When CuAg3Bi2O6 (Pc) is calculated with BEEF-vdW (remark: doubtful: it includes the strain energy of another functional's geometry), the energy relative to the composition-weighted average of Ag2BiO3 and Cu2BiO3 in their Pc forms is 7.032 meV/atom.